First-principles data

Ca2AgSbO6 in P2_1/m, No. 11 by r²SCAN → compression modulus 121 GPa
Tm2GaGe in P2_1/m, No. 11 by r²SCAN → modulus of elasticity in shear 62 GPa, Young's modulus E 151 GPa
BiTiNbO6 in P1, No. 1 by r²SCAN+rVV10 → V/N 13 A^3/atom
Ti2N in P-3m1, no spin by r²SCAN+rVV10 → mass per unit volume 4.95 g cm⁻³, E_coh per atom 6.34 eV atom⁻¹, D(EF) 1.138 per eV per atom [experiment: Ti2N (P42/mnm): density = 4.913 g/cm³ (X-ray density)]
Gd3Pd4Si4 in Immm by r²SCAN+rVV10 → V/N 18 A^3/atom
SnTe5 in P-3m1 by r²SCAN+rVV10 → modulus of elasticity in shear 12 GPa, Young's modulus E 31 GPa
Cr2GaN MAX phase by r²SCAN → mass per unit volume 6.70 g cm⁻³, decomposition energy ΔEd (compound minus competing phases) 33 meV/atom, E_coh per atom 4.11 eV atom⁻¹, D(EF) 0.48 per eV per atom [experiment: density = 6.82 g/cm³ (hexagonal, calculated from lattice parameters)]
CuGaSnS4 in Imma, No. 74 by HSE06+D3 → net magnetization 0.0 μ_B/atom
ZnCN2 in I-42d, (110) surface by r²SCAN → surface formation energy 0.4 J/m2
Ti2W2C3 in R-3m, No. 166, (10-17) facet by r²SCAN → surface formation energy 1.9 J/m2
CdSnSbAs in Cc, No. 9, (010) facet by r²SCAN+rVV10 → E_vac − E_CBM (semilocal DFT) 4.72 eV, ionization energy (IE) calculated with a semilocal XC functional 4.79 eV
HfZrCuSi4 in Cmcm, No. 63, (131) facet by r²SCAN → surface formation energy 1.8 J/m2
Mg2Ge2SbP3 in C2, No. 5 by the study of doping limits (r²SCAN, against HSE06's band edges) → CBM energy minus n-type Fermi-level pinning energy 0.04 eV, p-type pinning level E_pin − E_VBM 0.24 eV
BaGa4O7 in C2/c, No. 15 by a calculation of effective masses (r²SCAN on HSE06's structure, without spin-orbit coupling) (remark: or more) → hole effective mass in the heaviest direction 50 m₀
InGa3N4 in P-43m by r²SCAN → compression modulus 179 GPa
beta-Mn-type Mo3Re2C, compare: mixture by PBEsol → PBEsol equilibrium volume 13.48 A^3/atom, energy of formation ΔEf (GGA-PBEsol) -0.023 eV atom⁻¹